DFT results

Hf2SiO (P63/mmc), +1.5% biaxial strain in the (0001) plane by r2SCAN meta-GGA -> strain normal to the (0001) plane -1.493 %
orthorhombic GaAl5P3As3 (Pmm2) by mTASK -> hole mass (harmonic mean over directions) 0.353 m_e
Heusler TiPd2In by rVV10 (remark: without LO-TO splitting) -> highest zone-center phonon frequency 175 cm⁻¹
tetragonal Y4ZnGa3 (P4/mmm) by HSE06 hybrid DFT -> calculated band gap 0.00 eV